Calculated properties

compound & space group & system & method & remark & net magnetic moment μ [μB/atom] \\
\hline
VTi$_{2}$Se$_{6}$ & C2/m & - & r2SCAN+D3(BJ)-ATM & - & 0.15 \\
monoclinic KNaLi$_2$Ti$_2$Cr$_2$Se$_8$ & C2/m & - & DFT-r2SCAN & - & 0.50 \\
Al$_{3}$Co$_{2}$ & I4/mmm & - & DFT-r2SCAN & - & 0.23 \\
NiFeTe & P-3m1 & - & r2SCAN+rVV10 & doubtful: differences from other cells or methods may come from unequal k-meshes, smearings or other settings & 1.09 \\
Cs2ScCoBr6 & P-3m1 & (10-10) surface, 19.7 Å film & DFT-r2SCAN & - & 0.20 \\
Fe9PtPd2 & P-3m1 & (0001) surface, 19.1 Å film & DFT-r2SCAN & - & 2.28 \\
Ta2WCo12 & I4/m & - & DFT-r2SCAN & - & 1.09 \\
ScSmSi & I4/mmm & - & r2SCAN+SOC & - & 2.04 \\
Fe$_{2}$Mg & P6$_{3}$/mmc & - & MGGAC & - & 1.68 \\
NiPt$_{2}$Fe$_{3}$ (101) & P4/mmm & 10.3 Å thick film & vdW-DF-cx & - & 1.72 \\
CoPt2Cu4 & Immm & (010) surface, 7.2 Å film & DFT-PBEsol & - & 0.32 \\
PtFe$_{2}$Mn (100) & I4/mmm & 7.2 Å thick film & DFT-r2SCAN & not the ground state & 2.61 \\
RhIrMnHf (110) & F-43m & 6.6 Å thick film & DFT-PBEsol & - & 1.07 \\
Co$_{4}$IrRu (010) & Amm2 & 5.2 Å thick film & DFT (LDA) & - & 1.14 \\
CoAuNa$_{2}$O$_{4}$ (010) & Amm2 & 3.6 Å thick film & DFT-PBEsol & not the ground state & 0.25 \\
wurtzite MnTe (11-20) & P6$_{3}$mc & 8.9 Å thick film & DFT-PBEsol & not the ground state & 2.49 \\
NiEuGe$_{3}$ (100) & I4mm & 4.3 Å thick film & DFT-PBEsol & - & 1.36 \\
Ga$_{4}$IrFeY$_{2}$ (110) & Amm2 & 8.9 Å thick film & r2SCAN+rVV10 & not the ground state & 0.31 \\
NiRh$_{4}$ (001) & Immm & 6.6 Å thick film & DFT-PBEsol & doubtful & 0.26 \\
NiLaO$_{3}$ (010) & C2/c & 5.4 Å thick film & DFT-HSE06 & - & 0.20 \\
AgAuMn (110) & I4mm & 11.7 Å thick film & DFT-PBEsol & - & 1.38 \\
NaCl-type USb & - & - & DFT-HSE06 & - & 1.44 \\
Np2NSb & R-3m & (11-20) surface, 6.7 Å film & DFT-PBEsol & - & 1.97 \\
CoFe$_{7}$ & Fmmm & - & DFT-r2SCAN & doubtful: it relaxed to a cell whose proportions differ from the given one's by over 8% & 2.62 \\